DFT results

With transition-state theory on optB88-vdW//r2SCAN+rVV10 (no better than guessing on published processes), we obtain for the initial uptake of HfCl4 after the inhibitor tris(dimethylamino)(methyl)silane (100 Pa; a full layer wherever it stays) on clean Cu(111) surface versus an a-SiO₂ surface with 4.1 OH groups per nm² (precursor supplied at 10 Pa) (remark: r2SCAN+rVV10 missed its lab check on sticking probabilities; first steps on ideal surfaces, not a film's selectivity; one patch of a glass that a learned potential made; the limits are for a further step that takes 1 s or no time; the slab has a lower form; this approach missed its lab check on selectivity; uptake on SiO2 may be too high) a lower limit of log10 of the uptake-rate ratio Cu(111)/SiO₂ at 150 °C of -5.4, a lower limit of log10 of the uptake-rate ratio Cu(111)/SiO₂ at 250 °C of -6.8, a lower limit of log10 of the uptake-rate ratio Cu(111)/SiO₂ at 350 °C of -7.7, an upper limit of log10 of the uptake rate on Cu(111) over that on SiO₂ at 150 °C of 2.6, an upper limit of log10 of the uptake rate on Cu(111) over that on SiO₂ at 250 °C of 2.8 and an upper limit of log10 of the uptake rate on Cu(111) over that on SiO₂ at 350 °C of 2.9.